Calculated properties

Cu2ZnSiSSe3 (space group Cm), (010) surface, 3.8 Å film / r²SCAN+rVV10 / surface energy per unit area: 0.61 J/m^2